Relaxed structures from a DFT study of these cases:
- a (110) superlattice of perovskite SrTiO3 and SrHfO3; 1 and 3 cation planes in turn, stress-free
- perovskite SrHfO3; stress-free

They can include metastable forms, forms that only their symmetry keeps from distorting, and reference structures, such as a clean host or a free molecule. Many lattices were held, and may come from another functional. Learned potentials proposed many of the starting structures, and made any amorphous part.

A crystal, started in the perovskite structure (Hf3Sr4TiO12), loosely relaxed in PBEsol with the lattice free:
{"group": "P2_1/c", "cell": {"a": 11.398, "b": 8.11, "c": 11.365, "beta": 90.01}, "sites": [["Hf", "4e", 0.0001, 0.0012, 0.7502], ["Hf", "4e", 0.2537, 0.5003, 0.5012], ["Hf", "4e", 0.2541, 0.0001, 0.5005], ["O", "4e", 0.012, 0.2488, 0.2127], ["O", "4e", 0.111, 0.0375, 0.8925], ["O", "4e", 0.1112, 0.0359, 0.3921], ["O", "4e", 0.1423, 0.5407, 0.1405], ["O", "4e", 0.1427, 0.5438, 0.6409], ["O", "4e", 0.2523, 0.7498, 0.9659], ["O", "4e", 0.2647, 0.25, 0.5333], ["O", "4e", 0.3668, 0.0251, 0.8578], ["O", "4e", 0.3679, 0.0323, 0.3588], ["O", "4e", 0.393, 0.5377, 0.1176], ["O", "4e", 0.3938, 0.5295, 0.6176], ["O", "4e", 0.4995, 0.7389, 0.7798], ["Sr", "4e", 0.0154, 0.7491, 0.0047], ["Sr", "4e", 0.2481, 0.2479, 0.2527], ["Sr", "4e", 0.2721, 0.7465, 0.2471], ["Sr", "4e", 0.4927, 0.2474, 0.9971], ["Ti", "4e", 0.4993, 0.0171, 0.7468]]}

A crystal, started in the perovskite structure (12 Hf, 48 O, 16 Sr and 4 Ti atoms), loosely relaxed in PBEsol with the lattice free:
80
Lattice="-0.0136 0.001 8.127 8.0501 8.0343 -0.0126 -8.0469 8.031 0.0146" pbc="T T T"
O -2.313 5.691 0.01
O 2.29 6.369 -0.002
O 2.305 9.807 0
O -2.293 10.345 0.01
Sr -0.202 3.933 0.099
Sr 3.952 4.044 0.129
Sr -0.034 12.126 0.091
Sr 3.905 12.052 0.159
O 1.784 4.005 1.633
O 1.82 12.114 1.749
O -0.087 1.772 1.767
O -0.03 6.323 1.772
O -2.386 8.017 1.822
O 5.781 8.108 1.798
O 0.019 9.728 1.763
O 0.083 14.302 1.79
Hf 1.971 1.989 2.019
Hf -2.056 6 2.034
Hf 2.005 6.022 2.033
Hf -2.016 10.043 2.045
Hf 2.036 10.054 2.046
Hf -1.977 14.083 2.047
Ti -1.998 1.996 2.182
O -1.749 3.941 2.218
O -4.119 5.76 2.237
O 4.101 10.292 2.233
Ti 1.982 14.031 2.181
O 4.043 5.724 2.272
O -5.854 7.957 2.28
O -4.054 10.34 2.31
O -1.641 12.063 2.268
O 2.248 8.04 2.422
Sr 0.055 8.003 3.926
O 6.309 6.366 4.043
Sr -7.962 8.036 4.021
Sr -4.019 7.967 4.01
Sr 4.216 8.108 4.005
O 6.255 9.8 3.967
O 1.803 13.836 3.988
O 1.695 2.229 4.052
O 1.714 5.681 4.061
O -1.828 6.247 4.073
O -1.739 9.738 4.074
O 1.803 10.383 4.064
Sr -0.174 3.935 4.215
Sr 3.882 4.014 4.15
Sr -0.03 12.107 4.221
Sr 3.9 12.071 4.158
O -2.237 12.075 5.745
O -2.226 3.933 5.788
O 4.02 6.329 5.803
O 1.647 8.054 5.848
O -4.052 9.745 5.81
O 4.082 9.809 5.849
O -4.111 6.256 5.872
O -6.316 7.949 5.895
Hf -2.056 5.992 6.12
Hf 1.994 6.024 6.096
Hf 6.044 6.064 6.073
Hf -6.073 10.007 6.112
Hf -2.028 10.042 6.107
Hf 2.022 10.067 6.094
Ti -2.054 2.04 6.253
O -0.093 2.248 6.294
O 2.341 3.994 6.329
Ti -6.033 6.032 6.254
O 6.226 8.124 6.346
O 2.282 12.131 6.27
O 0.059 13.818 6.274
O -0.032 5.714 6.386
O 0.001 10.358 6.383
O -1.822 8.009 6.458
O -2.267 2.264 8.05
Sr 0.11 8.034 8.037
Sr 4.153 8.11 8.034
O -5.867 6.234 8.059
Sr -7.97 8.016 8.103
Sr -4.027 7.968 8.054
O -5.855 9.697 8.129
O -2.215 13.833 8.124

A crystal, started in the perovskite structure (Hf3Sr4TiO12), relaxed in PBEsol with the lattice free:
{"group": "P2_1", "cell": {"a": 5.682, "b": 8.111, "c": 11.398, "beta": 90.0}, "sites": [["Hf", "2a", 0.0005, 0.2501, 0.5004], ["Hf", "2a", 0.4981, 0.7502, 0.2457], ["Hf", "2a", 0.4986, 0.2503, 0.2466], ["O", "2a", 0.0593, 0.0105, 0.9995], ["O", "2a", 0.0745, 0.0004, 0.4878], ["O", "2a", 0.2154, 0.7252, 0.8666], ["O", "2a", 0.2173, 0.2821, 0.8681], ["O", "2a", 0.2173, 0.7086, 0.3567], ["O", "2a", 0.2199, 0.2932, 0.3584], ["O", "2a", 0.2643, 0.2867, 0.1076], ["O", "2a", 0.2655, 0.7199, 0.1056], ["O", "2a", 0.2842, 0.7145, 0.6107], ["O", "2a", 0.2851, 0.2877, 0.6114], ["O", "2a", 0.4321, 0.0011, 0.7524], ["O", "2a", 0.4337, 0.0012, 0.2354], ["Sr", "2a", 0.0054, 0.4978, 0.7482], ["Sr", "2a", 0.0057, 0.4971, 0.2279], ["Sr", "2a", 0.4905, 0.5006, 0.4847], ["Sr", "2a", 0.4945, 0.4955, 0.9927], ["Ti", "2a", 0.0053, 0.2321, 0.0008]]}

A crystal, started in the perovskite structure (Hf3Sr4TiO12), relaxed in r2SCAN+rVV10 with the lattice free:
{"group": "P2_1", "cell": {"a": 5.694, "b": 8.118, "c": 11.401, "beta": 90.02}, "sites": [["Hf", "2a", 0.0013, 0.7496, 0.2466], ["Hf", "2a", 0.0018, 0.2498, 0.2458], ["Hf", "2a", 0.4996, 0.7499, 0.5003], ["O", "2a", 0.0628, 0.9989, 0.2371], ["O", "2a", 0.0643, 0.999, 0.7532], ["O", "2a", 0.2167, 0.7145, 0.6121], ["O", "2a", 0.2176, 0.2835, 0.6116], ["O", "2a", 0.2354, 0.2777, 0.1064], ["O", "2a", 0.2366, 0.7158, 0.1082], ["O", "2a", 0.2785, 0.709, 0.3591], ["O", "2a", 0.2809, 0.2895, 0.3576], ["O", "2a", 0.2814, 0.7198, 0.8685], ["O", "2a", 0.283, 0.2734, 0.8673], ["O", "2a", 0.4289, 0.9996, 0.4891], ["O", "2a", 0.4446, 0.9897, 0.9998], ["Sr", "2a", 0.0042, 0.5042, 0.9938], ["Sr", "2a", 0.0084, 0.4994, 0.4865], ["Sr", "2a", 0.4953, 0.5027, 0.2298], ["Sr", "2a", 0.4955, 0.5021, 0.7493], ["Ti", "2a", 0.4952, 0.7672, 0.0007]]}

A crystal, started in the perovskite structure (Hf3Sr4TiO12), relaxed in LDA with the lattice free:
{"group": "P2_1", "cell": {"a": 5.633, "b": 8.033, "c": 11.303, "beta": 90.0}, "sites": [["Hf", "2a", 0.0018, 0.7497, 0.2466], ["Hf", "2a", 0.002, 0.2497, 0.2457], ["Hf", "2a", 0.4996, 0.7498, 0.5004], ["O", "2a", 0.0687, 0.9989, 0.2343], ["O", "2a", 0.0703, 0.999, 0.752], ["O", "2a", 0.2129, 0.711, 0.6105], ["O", "2a", 0.2135, 0.2868, 0.6097], ["O", "2a", 0.2329, 0.2813, 0.1046], ["O", "2a", 0.2344, 0.7126, 0.1066], ["O", "2a", 0.2824, 0.7049, 0.3573], ["O", "2a", 0.2844, 0.718, 0.8675], ["O", "2a", 0.2848, 0.2932, 0.3557], ["O", "2a", 0.286, 0.2751, 0.8659], ["O", "2a", 0.4226, 0.9996, 0.4864], ["O", "2a", 0.4406, 0.991, 0], ["Sr", "2a", 0.0045, 0.5041, 0.9922], ["Sr", "2a", 0.01, 0.4993, 0.4831], ["Sr", "2a", 0.4939, 0.5019, 0.7476], ["Sr", "2a", 0.4942, 0.5025, 0.2262], ["Ti", "2a", 0.4951, 0.7667, 0.0009]]}
